First-principles data

1. LaGaSe2 [#31]: HISS calculated direct band gap 2.529 eV, harmonic average of the effective mass of holes over crystal directions 0.354 m_e, Voigt–Reuss–Hill shear modulus 38.54 GPa, aggregate Young's modulus Y (VRH) 95.28 GPa, Poisson's ratio (Hill) 0.236, longitudinal sound velocity v_l (polycrystalline) 4.271 km s⁻¹